compound	space group	system	method	volume [Å³/atom]
Ru2NiAl3	P-3m1	+4.5% biaxial strain in the (0001) plane	vdW-DF3-opt2	13.8